With r2SCAN+rVV10, we obtain for Cs2HfO3 (space group Cmcm) an atomic volume of 21 Å³ per atom.